Computed values

TaVO4 (Cmmm), at a pressure of 10 GPa; DFT-PBEsol; mean atomic volume 10 Å^3/atom
ordered W0.25Mo0.75Ru3 (Pmm2); DFT-PBEsol; distance from W to its farthest first-shell neighbor 2.721 Å